Calculated properties

DD-RSH-CAM predicts that an interstitial P atom in tetragonal PTO (space group P4mm) has a closest phosphorus–oxygen distance, charge state +5 of 1.61 Å, a closest phosphorus–oxygen distance, charge state +3 of 1.67 Å, a closest phosphorus–oxygen distance, charge state +2 of 1.67 Å and a closest phosphorus–oxygen distance, charge state -1 of 1.63 Å.